Computed values

amorphous indium gallium zinc oxide with an atomic ratio of In:Ga:Zn = 2:1:3, O atom (neighbours Ga at 1.93 Å (which has 4 O), In at 2.08 Å (5 O), In at 2.23 Å (6 O); 1.95 Å from the defect) at an O vacancy (charge +2; the missing O was bonded to 3 In and 1 Zn; nearest metals In at 2.1 Å, In at 2.4 Å, In at 2.7 Å, Zn at 2.8 Å and Zn at 3.4 Å) by HSE06 ΔSCF on r2SCAN geometries (remark: not checked against measurements; a learned potential made the glass; includes a lasting rearrangement of the glass; without the cell's charged background, about 0.2 eV higher per unit of positive charge) -> E$_B$(O 1s) − ⟨E$_B$(O 1s, defect-free film)⟩ 0.36 eV
amorphous In-Ga oxide (In:Ga = 1:2), O atom (neighbours Ga at 1.88 Å (which has 3 O), Ga at 1.96 Å (5 O), Ga at 2.13 Å (6 O), In at 2.30 Å (6 O); 3.51 Å from the defect) at an O vacancy holding one H (charge 0; as H on metal; the missing O was bonded to 1 In and 2 Ga; nearest metals Ga at 1.8 Å, Ga at 1.9 Å, In at 2.5 Å, In at 3.3 Å and Ga at 3.4 Å) by LAK on r2SCAN geometries (remark: not checked against measurements; a learned potential made the glass; this form is never the stable one in HSE06) -> isotropic component of the ¹⁷O hyperfine tensor -53.8 MHz, ¹⁷O hyperfine principal value (smallest in magnitude) -44.3 MHz, ¹⁷O hyperfine principal value (intermediate in magnitude) -44.5 MHz, largest-magnitude principal value of the ¹⁷O hyperfine tensor -72.7 MHz
bare GaAs(110), O atom (bonded to C, and to Ga of the surface) of intact adsorbed HCOOH, coverage 0.74 per nm² by PBEsol ΔSCF on r2SCAN+rVV10 geometries (remark: not checked against measurements; less sure, as electrons probably drifted into a level that the hole pulls down) -> O 1s core-level shift (CLS) from the line of O bound to C in gas-phase HCOOH -1.11 eV
amorphous indium gallium zinc oxide with an atomic ratio of In:Ga:Zn = 1:3:6, O atom (neighbours Zn at 1.90 Å (which has 3 O), Zn at 1.97 Å (4 O), Zn at 2.02 Å (4 O), Zn at 2.05 Å (4 O); 2.74 Å from the defect) at an O vacancy (charge +2; the missing O was bonded to 1 Ga and 3 Zn; nearest metals Zn at 2.3 Å, Zn at 2.5 Å, Zn at 2.6 Å, Ga at 2.8 Å and Zn at 3.2 Å) by r2SCAN meta-GGA (remark: such values missed their lab check; a learned potential made the glass; includes a lasting rearrangement of the glass) -> ¹⁷O quadrupolar coupling constant C_Q 3.64 MHz, EFG asymmetry parameter η 0.24
supported Fe_3 cluster on bare TaC(100), adsorbed without reacting with the surface by r2SCAN+rVV10 (remark: this method missed its lab check) -> E$_{upright}$/heaped − E$_{flat}$ 2.00 eV
otherwise clean Si(001)-2×1 with rebonded SB steps, reaction CH3* + H* → CH4(g) (recombinative desorption) at the two atoms of the upper terrace's last dimer (Si-CH3 and Si-H), 4.73 nm² cell by RPBE//r2SCAN+rVV10 (remark: r2SCAN+rVV10 missed its lab check on barriers; the steps were kept buckled, though a level form with spins is lower in some methods) -> forward activation energy 2.69 eV
gaseous Mo(CO)2(PH3), name: dicarbonyl(phosphine)molybdenum by binary-encounter-Bethe (BEB) theory on G0W0 levels//ωB97X-D3(BJ) (remark: not checked against measurements) -> total electron impact ionisation cross-section at 50 eV 18.4 Å², total electron impact ionisation cross-section at 70 eV 19.1 Å², total electron impact ionisation cross-section at 100 eV 18.5 Å², total electron impact ionisation cross-section at 200 eV 14.7 Å², total electron impact ionisation cross-section at 500 eV 8.63 Å², total electron impact ionisation cross-section at 1000 eV 5.24 Å²
Ni segregated to the coincidence interface between Ru(0001) and Ta-terminated TaN(0001) in the WC structure, one solute atom per 1.01 nm², with TaN strained 2.2% and 2.2% to fit a 16:13 surface-cell match at 13.9° rotation by r2SCAN meta-GGA (remark: this method missed its lab check; an idealized interface, with no sites tried inside the TaN; the host has moments that may be an artifact; the conductor would break within itself first) -> solute-induced change in the work of separation per solute atom in the Rice-Wang model, solute on the TaN side after fracture (negative = embrittling) -0.05 eV, segregation-induced change in W$_{sep}$ per unit area (solute staying on the TaN fracture surface) -0.01 J/m²
reaction CoCp(CO)2* → Co(cyclo[CCHCHCHCH])(CO)2* + H* on Si-terminated CoSi2(111) precovered with 8.1 Cl per nm², slab cell with a surface area of 1.49 nm² by rev-vdW-DF2 (remark: this method missed its lab check on clean surfaces' barriers; the surface itself rearranges; the layer rearranges into a higher form than its reference, and a lower one may exist; it binds differently on the clean surface) -> transition-state energy relative to that on the clean surface, both referenced to the gas phase 2.47 eV
reaction Al(CH3CH(CH2)CH3)3* → Al(CH3CH(CH2)CH3)2* + CH3CH(CH2)CH3* on Al-terminated θ-CuAl2(001) precovered with 1.6 hfac per nm², 1.83 nm² cell, hfac: hexafluoroacetylacetonate by rev-vdW-DF2 (remark: this method missed its lab check on clean surfaces' barriers; the surface itself rearranges; it may split as it lands; the barrier may be far too high, as the top wasn't joined to the reactant; no saddle, as the path falls straight to the products) -> energy of the highest point on the proposed path relative to the adsorbed reactant 0.33 eV
Si_2Ge≡Ge• dangling bond with added F, near the SiO$_2$/relaxed Si$_{0.75}$Ge$_{0.25}$(001) interface, 1.4 Å from interface 1 on the Si$_{0.75}$Ge$_{0.25}$ side by HISS (remark: one site in one model; the site was built around H, so may be tight; a lower structure may be missing; not checked against measurements) -> binding energy E$_b$ referenced to an isolated F atom, positive for a bound state, with the defect charge unchanged at 0 4.57 eV, F binding energy E$_b$ (free-atom reference, E$_F$ at the Si$_{0.75}$Ge$_{0.25}$ VBM, positive = bound) 4.29 eV, fluorine binding energy referenced to the isolated atom (Fermi energy at the center of the Si$_{0.75}$Ge$_{0.25}$ bandgap, positive if favorable) 4.57 eV, energy cost of removing the bound F as a free atom with E$_F$ at the conduction band edge of Si$_{0.75}$Ge$_{0.25}$ 4.39 eV
Mo(N(CH$_3$)$_2$)4 on an Mo(321) slab with 5.4 Al per nm² preadsorbed, slab cell with a surface area of 1.67 nm² by rev-vdW-DF2 -> r$_{max}$(Mo–N), adsorbate-internal bonds 2.38 angstrom, r$_{max}$(C–N), adsorbate-internal bonds 1.48 angstrom, Mo-C bond length of the adsorbed species 2.66 angstrom, C-H bond length of the adsorbed species 1.14 angstrom
triniobium aluminide in Pm-3n, freestanding (100) thin film (t = 0.46 nm), 3 atomic layers thick, two Al/Nb-terminated surfaces, T = 300 K, current parallel to the more resistive in-plane <100> axis by PBEsol on rescaled r2SCAN geometries (remark: not checked against measurements; functionals differ widely on its moments) -> ballistic conductance per unit width at E − E$_F$ = -0.2 eV 3.43 G₀/nm, ballistic conductance per unit width at E − E$_F$ = -0.1 eV 4.10 G₀/nm, ballistic conductance per unit width at E − E$_F$ = +0.1 eV 4.92 G₀/nm, ballistic conductance per unit width at E − E$_F$ = +0.2 eV 4.85 G₀/nm
clean Cu(110) surface after addition of 11.2 Cl/nm², recoil ejection of Cl from the surface, outermost surface Cl, 2-fold coordinated to Cu, kicked straight out along the normal, lateral cell area 0.72 nm², 0 K by r2SCAN+rVV10 on r2SCAN geometries (remark: the same calculation in r2SCAN missed its lab check on differences between elements' cohesive energies) -> single-point removal energy of neutral Cl with no geometry optimization 3.67 eV
polar orthorhombic ZrO$_2$ (space group 29) with cation-site La at 6.25% and compensating O vacancies on 1.56% of the O sublattice, (111) film, 0% biaxial strain, Zr$_{30}$La$_2$O$_{63}$ SQS cell, homogeneous polarization switching with polar and spacer layers interchanged by DFT (PBEsol) (remark: the same calculation in r2SCAN+rVV10 missed its lab check; real films switch at far lower fields) -> intrinsic E$_c$ from the steepest slope of the path (forward) 7.8 MV/cm, intrinsic E$_c$ from the steepest slope of the path (backward) 2.3 MV/cm
polar orthorhombic HfO$_2$ (space group 29) with cation-site Nd at 6.25% and compensating O vacancies on 1.56% of the O sublattice, Hf$_{30}$Nd$_2$O$_{63}$ SQS (one configuration), (111) film strained biaxially by +2%, collective polarization reversal, o-t-o path by DFT-LDA (remark: the same calculation in r2SCAN+rVV10 missed its lab check; the tetragonal structure is no minimum here, so the path may pass by others; real films switch at far lower fields) -> intrinsic E$_c$ from the steepest slope of the path (forward) 10.1 MV/cm, intrinsic E$_c$ from the steepest slope of the path (backward) 9.4 MV/cm
the aqueous cleavage of the B-O bond of BF2-OSi(OH)3 (a cluster model of borosilicate glass) by HF with H3PO4, 3 further explicit waters, etchant at 1 mol/L, its parts already together, associative path by LC-ωPBE-D3(BJ)/SMD//B3LYP-D4 (remark: this method missed its lab check; no saddle was found, so a constrained structure stands in for it) -> TS3 free energy vs. free reactants (B-O bond rupture, 25 °C) 43.4 kJ/mol
amorphous In-Ga-Zn oxide (In:Ga:Zn = 1:4:1), O atom (bonded to 1 In, 1 Ga and 1 Zn; 3.14 Å from the defect) at interstitial H (charge -1; as a hydroxyl; nearest metals Zn at 2.3 Å, Ga at 2.3 Å, In at 2.5 Å, Ga at 2.8 Å and Ga at 3.0 Å) by HSE06 on r2SCAN geometries (remark: such values missed their lab check; a learned potential made the glass; metals trap two of the electrons, and in HSE06 such forms are almost never as stable as charge +1; the sign means little, as η is near 1) -> ¹⁷O quadrupolar coupling constant C_Q -4.40 MHz
monoclinic zirconium oxide in P2$_1$/c, Ca-F pair (Ca$_{Zr}$–F$_{O}$), charge -1, on the O site with 3 Zr at 2.05 to 2.16 Å, atom: F with 2 Zr at 2.11 to 2.24 Å, 1 Ca at 2.24 Å and 2 O at 2.50 to 2.63 Å, part of the defect by HSE06 ΔSCF on r2SCAN geometries (remark: such values missed their lab check, which had only other elements) -> ΔE$_B$(F 1s) relative to F_O (q = +1) -0.75 eV
Si$_4$O$_5$N$_2$ with an amorphous structure, reaction Si-O + HBr → Si-Br + H-O of one molecule with one Si-O bond, attack at the Si of one SiO3N1 unit, 1.64 Å bond taken as typical, leaving O shared by 2 Si with a bridging angle of 117° by r2SCAN+rVV10 (remark: this method missed its lab check on reaction energies; a learned potential made the glass) -> Δ$_r$G at 25 °C and gas partial pressures of 1 bar each 2.51 eV, Δ$_r$G at 400 °C and gas partial pressures of 1 bar each 3.10 eV, Δ$_r$G at 900 °C and gas partial pressures of 1 bar each 3.86 eV
hydrolytic cleavage of the indium–phosphorus bond of the InP model compound In(OH)$_2$(H$_2$O)-PH$_2$ by H2O in an aqueous medium, no added explicit water, 1 mol L⁻¹ etchant, hydrolytic cleavage path by LC-ωPBE-D3(BJ)/SMD//B3LYP-D4 (remark: this method missed its lab check; includes the metal's uptake of water; the metal may hold too few waters) -> G(TS1) − G(separated reactants), 2 H transfers, 25 °C 94.0 kJ/mol, G(intermediate) − G(separated reactants) at 25 °C (bond intact, no new metal-bound group other than water) 32.5 kJ/mol, ΔG(isolated reactants → transition state 2) for cleavage of the In–P bond at 25 °C 47.4 kJ/mol
bare TiN(100), N atom (in C3H10NSi; bonded to H and Si, and to Ti of the surface) of the adsorbed product of the step SiMe3(NHSiMe3) → SiMe3* + NHSiMe3*, coverage 0.86 per nm² by r2SCAN ΔSCF on r2SCAN+rVV10 geometries (remark: not checked against measurements; the program warned about the relaxation's electronic state; the product may have lower forms; the hole is probably overscreened in this small cell) -> core-level N 1s binding-energy shift (relative to N bonded to H and 2 Si in gaseous SiMe3(NHSiMe3), after adding the adsorbate-free surface's work function) -3.12 eV, final-state (screening) part of the N 1s shift (relative to N bonded to H and 2 Si in gaseous SiMe3(NHSiMe3), after adding the adsorbate-free surface's work function) -2.41 eV
Ti$_2$CN in I4$_1$/amd, Os substituting for Ti, ordered alloy by optB86b-vdW on r2SCAN geometries (remark: not checked against measurements) -> dissolution energy of Os with elemental bulk Os and Ti as reference states 4.55 eV
rutile magnesium fluoride, Pb substituting for Mg by DD-RSH-CAM -> nearest-neighbour Pb–F distance, charge state -1 2.33 angstrom, off-center displacement of Pb (charge state -1) 0.01 angstrom, nearest-neighbour Pb–F distance, charge state -2 2.45 angstrom, off-center displacement of Pb (charge state -2) 0.66 angstrom